Q: What does strained cells' stresses (r²SCAN) give for Ag2HgSiSe4 (I-42m)?
A: The longitudinal elastic stiffness given to AMSET is 72 GPa.

Q: What does strained cells' stresses (r²SCAN+rVV10) give for SbAs3Te6 (P21/m)?
A: The longitudinal elastic stiffness given to AMSET is 36 GPa.